DFT results

gas-phase reaction GeH3I → GeH3 + I
functional: a collision-limit estimate on ωB97M(2)//PBE0-D3(BJ)
remark: not checked against measurements
upper bound on log10(k∞/s⁻¹) at 200 °C: -14.3
upper bound on log10(k∞/s⁻¹) at 300 °C: -9.0
upper bound on log10(k∞/s⁻¹) at 400 °C: -5.3

1,3-cyclohexadiene overlayer on ruthenium(10-15), 1.35 nm² cell, chd: 1,3-cyclohexadiene
functional: optB88-vdW//rev-vdW-DF2
remark: not checked against measurements
mean adsorption energy per adsorbate at 0.7 per nm² (negative values mean binding): -2.96 eV
mean adsorption energy per adsorbate at 1.5 per nm² (negative values mean binding): -2.77 eV
mean adsorption energy per adsorbate at 3.0 per nm² (negative values mean binding): -2.44 eV

short-circuited SrRuO3/BaTiO3/SrRuO3 (001) capacitor with a tetragonal P4mm film and SrO-terminated electrodes, film: 17 cation layers, termination: TiO2, biaxial strain: -0.6%, electrodes: SrRuO3 (cubic perovskite) strained to the film, model: abrupt single-domain
functional: HSE06 band edges on the r2SCAN+rVV10 line-up
remark: this method missed its lab check; sensitive to spin
electron barrier height for polarization directed away from the interface: 1.59 eV
EC − EF at the interface that the polarisation points towards: 0.70 eV
hole Schottky barrier height with polarization pointing away from the interface: 1.74 eV
p-type Schottky barrier with polarisation pointing towards the interface: 2.64 eV

H-covered 4H-SiC(000-1) with bilayer steps, reaction H* + H* → H2(g) (recombinative desorption) at an atom of a step's edge and a top atom bonded to it (Si-H and C-H), 2.62 nm² cell
functional: r2SCAN+rVV10
ZPE correction to Ea: -0.15 eV
zero-point vibrational contribution to the energy of reaction to the separated products: -0.26 eV